Simulation summary

We ran evGW@r²SCAN on HPb2PF10 in P-1 and found that its theoretical largest spacing between adjacent energy levels near the Fermi level is 9.417 eV and its theoretical HOMO-LUMO gap is 9.417 eV. We ran LMBJ on neutral antisite Ge on the Si sublattice (Ge_Si) (site 2 of 7) in GeSi13 in C2, monoclinic (supercell size: 56 atoms) and found that its theoretical largest spacing between adjacent energy levels near the Fermi level is 1.178 eV and its theoretical HOMO-LUMO gap is 1.178 eV.